Formula & Symmetry & Theory & D(E) averaged from about 0.2 eV below to about 0.2 eV above E$_F$ [states/eV per atom] \\
\hline
hexagonal LaSi$_2$ & P6$_3$mc & HISS+SOC & 0.417 \\